Computed values

r2SCAN on r2SCAN+rVV10 geometries gives a Cl atom (bonded to Ga of the surface; accepting an H bond from O) of reacted HCl (split into Cl (on Ga) and H (on O)) on clean β-Ga2O3(010) surface (at a coverage of 0.73/nm²) (remark: the surface is metastable, as it has a lower form; other products may be lower) an initial-state Bader charge of Cl (no core hole) of -0.57 e, a Bader charge of Cl with the core hole (hole charge included) of 0.12 e and a gain in QTAIM electron population of the adsorbate due to the core hole (exaggerates the charge transfer) of 0.31.